First-principles data

Crystal  Case  Functional  Remark  Reaction enthalpy ΔHr (298 K) [kJ mol⁻¹]
gas-phase reaction Hf(CH3O)3Cp + SiH(OSiH3)3 → Hf(Si(OSiH3)3)(CH3O)3 + CpH  second reactant: a molecular model of a hydride; surface modeled: silica  r2SCAN-D4//ωB97X-D3(BJ)  not checked against measurements  178.1
gas-phase ligand exchange SiH2Cl2 + SiH4 → SiH3Cl + SiH3Cl  -  PW6B95-D3(BJ)//ωB97X-D3(BJ)  not checked against measurements  7.6